Computed values

With PW6B95-D3(BJ)//ωB97X-D3(BJ), we obtain for the reactant complex of the gas-phase reaction MoH2Cp2 + B(OH)(OSiH3)2 → MoH(OB(OSiH3)2)Cp2 + H2 (singlet; second reactant: a molecular model of boron's hydroxyl; surface modeled: silica) (remark: not checked against measurements) an enthalpy at 298 K with respect to the infinitely separated reactants of -34.9 kJ mol⁻¹. With r2SCAN-D4//ωB97X-D3(BJ), we obtain for the product complex of the gas-phase reaction Hf(N(CH3)2)3Cp + Si(NH2)4 → Hf(NHSi(NH2)3)(N(CH3)2)2Cp + HN(CH3)2 (singlet; second reactant: a molecular model of an amino group; surface modeled: silicon nitride) (remark: not checked against measurements) an enthalpy at 298 K with respect to the infinitely separated reactants of -53.2 kJ mol⁻¹. Calculations on the product complex of the gas-phase protolysis Rh(Me-amd)(CO)2 + HI → RhI(CO)2 + HMe-amd (singlet; HMe-amd: N,N'-dimethylacetamidine, Me-amd: N,N'-dimethylacetamidinate) with ωB97M-V//ωB97X-D3(BJ) (remark: not checked against measurements) yield an enthalpy at 298 K with respect to the infinitely separated reactants of -167.0 kJ mol⁻¹. Calculations on the product complex of the gas-phase reaction MoOF4 + Si(CH3)(OSiH3)3 → MoO(CH3)F3 + SiF(OSiH3)3 (singlet; second reactant: a molecular model of a methyl; surface modeled: a low-k organosilicate) with r2SCAN-D4//ωB97X-D3(BJ) (remark: not checked against measurements) yield an enthalpy at 298 K with respect to the infinitely separated reactants of -52.7 kJ mol⁻¹. Calculations on the reactant complex of the gas-phase ligand exchange Mo(CH2CHCH2)Cp(CO)2 + Zn(C2H5)2 → Mo(C2H5)Cp(CO)2 + Zn(CH2CHCH2)(C2H5) (singlet spin state) with PBE0-D3(BJ)//ωB97X-D3(BJ) (remark: not checked against measurements) yield an enthalpy at 298 K with respect to the infinitely separated reactants of 25.7 kJ mol⁻¹. With PW6B95-D3(BJ)//ωB97X-D3(BJ) (ωB97X-V for some structures), we obtain for the reactant complex of the gas-phase oxidative addition Ru(cymene) + HI → RuH(cymene)I (triplet; cymene: p-cymene) (remark: not checked against measurements) an enthalpy at 298 K with respect to the infinitely separated reactants of -77.2 kJ mol⁻¹. Calculations on the product complex of the gas-phase abstraction Ir(MeCp)(chd) + O → Ir(cyclo[C(CH2)CHCHCHCH])(chd) + OH (triplet; chd: 1,3-cyclohexadiene) with PBE0-D3(BJ)//ωB97X-D3(BJ) (remark: not checked against measurements) yield an enthalpy at 298 K with respect to the infinitely separated reactants of -140.1 kJ mol⁻¹. Calculations on the reactant-side complex (gas-phase addition, MoO2Cl2 + H2O → MoO(OH)2Cl2) (singlet spin state) with ωB97M-V//ωB97X-D3(BJ) (remark: not checked against measurements) yield an enthalpy at 298 K with respect to the infinitely separated reactants of -36.4 kJ mol⁻¹. With PBE0-D3(BJ)//ωB97X-D3(BJ), we obtain for the reactant complex of the gas-phase ligand exchange VCl4 + Al(CH3)3 → V(CH3)Cl3 + Al(CH3)2Cl (doublet) (remark: not checked against measurements) an enthalpy at 298 K with respect to the infinitely separated reactants of -23.9 kJ mol⁻¹. With PBE0-D3(BJ)//ωB97X-D3(BJ), we obtain for the product complex of the gas-phase reaction Si(OCH3)3(CH2CH2CH3) + Si(NH2)4 → Si(NH2)3(NHSi(OCH3)2(CH2CH2CH3)) + CH3OH (singlet; second reactant: a molecular model of an amino group; surface modeled: silicon nitride) (remark: not checked against measurements) an enthalpy at 298 K with respect to the infinitely separated reactants of -10.3 kJ mol⁻¹. With PW6B95-D3(BJ)//ωB97X-D3(BJ), we obtain for the product complex of the gas-phase ligand exchange Ru(Me-amd)2(CO)2 + Si2H6 → RuH(Me-amd)(CO)2 + CH3NC(CH3)N(CH3)SiH2SiH3 (singlet; Me-amd: N,N'-dimethylacetamidinate) (remark: not checked against measurements) an enthalpy at 298 K with respect to the infinitely separated reactants of -70.0 kJ mol⁻¹. With r2SCAN-D4//ωB97X-D3(BJ), we obtain for the reactant complex of the gas-phase protolysis TiF4 + N2H4 → Ti(NH2NH)F3 + HF (singlet) (remark: not checked against measurements) an enthalpy at 298 K with respect to the infinitely separated reactants of -82.4 kJ mol⁻¹. With r2SCAN-D4//ωB97X-D3(BJ), we obtain for the reactant-complex minimum on the gas-phase potential energy surface for the protolysis TiI4 + HN(CH3)2 → Ti(N(CH3)2)I3 + HI (singlet spin state) (remark: not checked against measurements) an enthalpy at 298 K with respect to the infinitely separated reactants of -57.2 kJ mol⁻¹. Calculations on the product-side complex on the gas-phase ligand-exchange pathway from BCl3 + AlH3 to BHCl2 + AlH2Cl (singlet spin state) with ωB97M-V//ωB97X-D3(BJ) (remark: not checked against measurements) yield an enthalpy at 298 K with respect to the infinitely separated reactants of -192.3 kJ mol⁻¹. Calculations on the reactant complex of the gas-phase reaction Hf(N(CH3)2)3Cp + HOSiH2OSiH2OH → Hf(OSiH2OSiH2OH)(N(CH3)2)3 + CpH (singlet; path: proton relay through the neighboring OH; second reactant: a molecular model of a pair of neighbouring silanols; surface modeled: silica) with PW6B95-D3(BJ)//ωB97X-D3(BJ) (remark: not checked against measurements) yield an enthalpy at 298 K with respect to the infinitely separated reactants of -84.0 kJ mol⁻¹. With PW6B95-D3(BJ)//ωB97X-D3(BJ), we obtain for the reactant adduct of the vapor-phase abstraction step RhCl3 + SiCl3 → RhCl2 + SiCl4 (doublet state) (remark: not checked against measurements; a ground state's spin is unsure) an enthalpy at 298 K with respect to the infinitely separated reactants of -261.6 kJ mol⁻¹.